Calculated properties

beta1-Cu3Al [Fm-3m, No. 225] was studied in AM05, where its density of states within about 0.2 eV of the Fermi level equals 0.265 states/eV per atom and its mean Fermi velocity equals 11.81 10⁵ m/s. TaRh2 [Cmcm, No. 63] was studied in HSE06, where its density of states within about 0.2 eV of the Fermi level equals 0.429 states/eV per atom. VFe2Ni [R-3m, No. 166] was studied in PBEsol, where its density of states within about 0.2 eV of the Fermi level equals 1.268 states/eV per atom, its mean Fermi velocity equals 2.649 10⁵ m/s, its spin polarisation near the Fermi level equals -25.54 % and its largest spin moment on one atom equals 1.659 μB. Within PBEsol, MnFeAl2 [P4/mmm, No. 123] (+2% biaxial strain in the (100) plane) is found to have a density of states within about 0.2 eV of the Fermi level of 0.849 states/eV per atom, a mean Fermi velocity of 2.491 10⁵ m/s, a spin polarisation near the Fermi level of -58.24 %, a largest spin moment on one atom of 2.237 μB, an energy relative to the unstrained cell of 8.578 meV/atom and a mean in-plane stress, positive in tension of 5.349 GPa. InAl3N3Sb [Pm, No. 6] (on the lattice of InAl3N3As) was studied in rMS-RPBEl, where its density of states within about 0.2 eV of the Fermi level equals 0.150 states/eV per atom. Within LDA, AgSn [P2_1/m, No. 11] is found to have a density of states within about 0.2 eV of the Fermi level of 0.364 states/eV per atom and a mean Fermi velocity of 9.467 10⁵ m/s. In the lab, unstrained MnNi3 (Pm-3m) shows an ordered moment of 3.2 μB (for Mn, ordered alloy). Within HSE06, Cu3Au-type MnNi3 (-1% uniaxial strain along [001]) is found to have a density of states within about 0.2 eV of the Fermi level of 0.306 states/eV per atom, a spin polarisation near the Fermi level of -22.17 %, a largest spin moment on one atom of 3.943 μB, an energy relative to the unstrained cell of 0.277 meV/atom and a uniaxial stress, positive in tension of -0.823 GPa. Pd2Cu [I4/mmm, No. 139] was studied in LDA, where its density of states within about 0.2 eV of the Fermi level equals 1.171 states/eV per atom and its mean Fermi velocity equals 3.205 10⁵ m/s. Within LDA, zinc-blende Sn0.5Ge0.5 is found to have a density of states within about 0.2 eV of the Fermi level of 0.043 states/eV per atom. CaIr2BP [I4mm, No. 107] was studied in LDA, where its density of states within about 0.2 eV of the Fermi level equals 0.257 states/eV per atom. Within r2SCAN+rVV10, IrAgCu3 [Cm, No. 8] is found to have a density of states within about 0.2 eV of the Fermi level of 0.503 states/eV per atom. Mo2GaC [P-6m2] was studied in SCAN, where its density of states within about 0.2 eV of the Fermi level equals 0.571 states/eV per atom and its mean Fermi velocity equals 3.861 10⁵ m/s. ScHfIr2 [P4/mmm, No. 123] was studied in PBEsol, where its density of states within about 0.2 eV of the Fermi level equals 0.439 states/eV per atom, its mean Fermi velocity equals 5.345 10⁵ m/s, its Drude plasma energy (mean over directions) equals 5.465 eV, its Drude plasma energy (in the basal plane) equals 4.021 eV, its Drude plasma energy (along c) equals 7.567 eV and its resistivity times mean free path, ρλ (mean over directions) equals 11.64 10⁻¹⁶ Ω m². Ag2AuIn [P4/mmm, No. 123] (on the lattice of Pd2AuIn) was studied in r2SCAN+SOC, where its density of states within about 0.2 eV of the Fermi level equals 0.255 states/eV per atom. TaZr2TiN2 [Amm2, No. 38] was studied in MS0, where its density of states within about 0.2 eV of the Fermi level equals 0.439 states/eV per atom. Within PBEsol, Nb3MoSi2Ge2 [Pmm2, No. 25] is found to have a density of states within about 0.2 eV of the Fermi level of 0.500 states/eV per atom. ZrCuGe [P6_3/mmc, No. 194] was studied in LAK, where its density of states within about 0.2 eV of the Fermi level equals 0.359 states/eV per atom. Within HSE06, D022 TaNi3 [I4/mmm, No. 139] (-2.4% biaxial strain in the (001) plane) is found to have a density of states within about 0.2 eV of the Fermi level of 0.244 states/eV per atom, a mean Fermi velocity of 6.506 10⁵ m/s, an energy relative to the unstrained cell of 17.33 meV/atom and a mean in-plane stress, positive in tension of -10.18 GPa. Within r2SCAN, SrCoAl6 [P4/mmm, No. 123] is found to have a density of states within about 0.2 eV of the Fermi level of 0.404 states/eV per atom. SrCdSi [I-4m2, No. 119] was studied in PBEsol, where its density of states within about 0.2 eV of the Fermi level equals 0.535 states/eV per atom, its shear modulus (Hill average) equals 27.40 GPa, its Young's modulus (Hill average) equals 69.50 GPa, its elastic constant C11 equals 72.30 GPa, its elastic constant C12 equals 39.41 GPa and its elastic constant C13 equals 28.75 GPa. Within HSE06, WHfTaC3 [Imm2, No. 44] is found to have a density of states within about 0.2 eV of the Fermi level of 0.276 states/eV per atom. Within HSE06, MgNb2Rh3 [P4/mmm, No. 123] is found to have a density of states within about 0.2 eV of the Fermi level of 0.704 states/eV per atom, a shear modulus (Hill average) of 53.05 GPa, a Young's modulus (Hill average) of 144.8 GPa, an elastic constant C11 of 212.0 GPa, an elastic constant C12 of 174.5 GPa and an elastic constant C13 of 143.4 GPa. Within r2SCAN+rVV10, TiTaCr4 [F-43m] (+2% biaxial strain in the (110) plane, other dimensions held) is found to have a density of states within about 0.2 eV of the Fermi level of 0.575 states/eV per atom, an energy relative to the unstrained cell of 17.37 meV/atom and a mean in-plane stress, positive in tension of 9.976 GPa. ZnCd2 [Fm-3m] was studied in optB88-vdW (remark: doubtful), where its density of states within about 0.2 eV of the Fermi level equals 0.361 states/eV per atom and its mean Fermi velocity equals 12.46 10⁵ m/s.